Calculated properties

At the harmonic transition-state theory on RPBE//rev-vdW-DF2 level, N₂O* decomposition to NO* + N* over Rh(111) in the presence of coadsorbed ethylcyclopentadienyl (EtCp) at 1.9 nm⁻² (slab area 1.57 × 10⁻¹⁴ cm² per cell) shows a log₁₀(k_−1/s⁻¹), reverse step, per site with θ = 1 for each reacting adsorbate, T = 300 °C of -2.5 and a log10 of the unblocked reaction probability per gas-surface encounter at 300 °C (no blocking by the layer) of -7.1.

At the harmonic transition-state theory on RPBE//rev-vdW-DF2 level, HCOOH* → COOH* + H* on Ru(10-15) at a p-cymene precoverage of 0.6 nm⁻² (1.69 nm² cell, cymene: p-cymene) (remark: the search may have missed a lower arrangement of the layer) shows a log₁₀(k_−1/s⁻¹), reverse step, per site with θ = 1 for each reacting adsorbate, T = 300 °C of 4.5.

According to harmonic transition-state theory on RPBE//rev-vdW-DF2, the decomposition of SiH₃Cl* into SiH₃* and Cl* over Si-terminated C54 TiSi₂(111) with N(CH₃)₂ preadsorbed at 3.7 × 10¹⁴ cm⁻² (slab area 1.36 × 10⁻¹⁴ cm² per cell) (remark: the layer rearranges into a higher form than its reference, and a lower one may exist) has a log₁₀(k_−1/s⁻¹), reverse step, per site with θ = 1 for each reacting adsorbate, T = 300 °C of 5.4 and a log10 of the unblocked reaction probability per gas-surface encounter at 300 °C (no blocking by the layer) of -17.2.

At the harmonic transition-state theory on RPBE//rev-vdW-DF2 level, the bond-breaking step CH₃CH₂I* → C₂H₅* + iodine adatom on molybdenum (110) with a preadsorbed N(CH₃)₂ density of 4.5 nm⁻² (slab area 1.12 × 10⁻¹⁴ cm² per cell) (remark: the layer rearranges into a higher form than its reference, and a lower one may exist; the barrier may be too low, as DFT didn't follow the whole path) shows a log₁₀(k_−1/s⁻¹), reverse step, per site with θ = 1 for each reacting adsorbate, T = 300 °C of 7.6.

According to harmonic transition-state theory on r2SCAN+rVV10//rev-vdW-DF2, the reaction Al(C2H5)3I* + Cu* → Al(C2H5)2I* + Cu(C2H5)* on Al/Cu-terminated θ-CuAl2(101) (remark: the same calculation in rev-vdW-DF2 missed its lab check on barriers; a bond is so stretched that an adsorbate may be little more than its pieces; a lower path, on which other bonds change too, may exist; only an estimate, as no saddle converged) has a log₁₀(k_−1/s⁻¹), reverse step, per site with θ = 1 for each reacting adsorbate, T = 300 °C of -0.3.

According to harmonic transition-state theory on rev-vdW-DF2, HCOOH(ads) → CHOH(ads) + O(ads) on acetylacetonate-covered Ir(211) (1.6 ligands/nm²) (1.82 nm² cell, acac: acetylacetonate) (remark: this method missed its lab check on clean surfaces' barriers; the layer has a lower arrangement that the search missed; counts from the reactant's rearranged layer; the top may be too high, as its layer is in a higher form than the reactant's; the search may have missed a lower arrangement of the layer) has a log₁₀(k_−1/s⁻¹), reverse step, per site with θ = 1 for each reacting adsorbate, T = 300 °C of 0.1.

At the harmonic transition-state theory on RPBE//rev-vdW-DF2 level, *PF₃ → *PF₂ + *F on NiAl(100) (Al-terminated) (remark: an adsorbate has partly split; further bonds break past the saddle) shows a log₁₀(k_−1/s⁻¹), reverse step, per site with θ = 1 for each reacting adsorbate, T = 300 °C of -2.9.

At the harmonic transition-state theory on RPBE//rev-vdW-DF2 level, OH* → H* + O* bond scission on Si-terminated Mo₃Si (110) pre-covered with 17.7 Si nm⁻² (slab area 1.35 × 10⁻¹⁴ cm² per cell) (remark: the surface itself rearranges; the layer rearranges into a lower form than its reference; the search may have missed a lower arrangement of the layer; the barrier may be too low, as DFT didn't follow the whole path) shows a log₁₀(k_−1/s⁻¹), reverse step, per site with θ = 1 for each reacting adsorbate, T = 300 °C of 0.5.

At the harmonic transition-state theory on optB88-vdW//rev-vdW-DF2 level, AlH(CH₃)₂(ads) → AlH(CH₃)(ads) + CH₃(ads) on Al₃Ti(110) (Al termination, F precoverage 15.0 nm⁻²) (slab area 1.4 × 10⁻¹⁴ cm² per cell) (remark: the same calculation in rev-vdW-DF2 missed its lab check on clean surfaces' barriers; the surface itself rearranges; the layer rearranges into a lower form than its reference; the layer has a lower arrangement that the search missed; the barrier may be too high, as the path starts above the reactants' lowest state; the saddle has no imaginary mode on a rigid slab; the layer rearranges into a higher form than its reference, and a lower one may exist; may include a further rebuilding of the surface; the saddle is mainly another motion than the bond's breaking) shows a log₁₀(k_−1/s⁻¹), reverse step, per site with θ = 1 for each reacting adsorbate, T = 300 °C of -14.6.

According to harmonic transition-state theory on RPBE//rev-vdW-DF2, the reaction Co(tmeda)(C2H4)Cl* → Co(tmeda)Cl* + C2H4* on Co(0001) (tmeda: tetramethylethylenediamine) (remark: a pose with a barely broken bond is lower; only an estimate, as no saddle converged) has a log₁₀(k_−1/s⁻¹), reverse step, per site with θ = 1 for each reacting adsorbate, T = 300 °C of 5.8.